DFT results

Calculations on Ru2IrO6 [P-3m1, No. 164] with LDA yield a ΔEf of -1.28 eV atom⁻¹.